Computed values

r2SCAN+rVV10 run on TiN(100) (clean surface), reaction [C6H6N]* + HfCl4 → Cl* + [C6H6N]HfCl3 at a full inhibitor layer of aniline (bound by aniline → C6H6N* + ½ H2; 4.5 per nm²), surface cell area 1.78 nm² (remark: not checked against measurements; from a constrained structure, not a true saddle; the constraint may raise the top) finished: transition-state energy relative to the separated reactants = 1.01 eV, surface reaction barrier starting from the adsorbed state = 1.40 eV
ωB97M-V//r2SCAN+rVV10 run on amorphous Si3N4 surface with 4.3 NH2 nm⁻² and 4.3 NH nm⁻², reaction [C6H5S]* + HfCl4 → Cl* + [C6H5S]HfCl3 at a full inhibitor layer of benzenethiol (bound by PhSH + NH2* → C6H5S* + NH3; 3.4 per nm²), surface cell area 1.16 nm² (remark: not checked against measurements; its edge-sharing tetrahedra may be unusually reactive; one patch of a glass that a learned potential made; the slab has a lower form) finished: transition-state energy relative to the separated reactants = 1.62 eV, surface reaction barrier starting from the adsorbed state = 2.17 eV, reaction energy to the adsorbed products, relative to the separated reactants = 0.19 eV, ΔEr for non-interacting reactants going to non-interacting products = 0.68 eV